Computed values

formula; system; theory; remark; log10 of the fractional coverage of physisorbed or chemisorbed intact molecules in equilibrium with the gas at 250 °C, not counting reactions
a-HfO2 (6.7 OH/nm²); "trimethylindium adsorbed on a full inhibitor layer of butanethiol (bound by BuSH + OH* → C4H9S* + H2O; 3.3 per nm²), 1.19 nm² cell, gas at 10 Pa"; transition-state theory on ωB97M-V//r2SCAN+rVV10; "not checked against measurements; one patch of a glass that a learned potential made; with estimated vibrations"; -5.8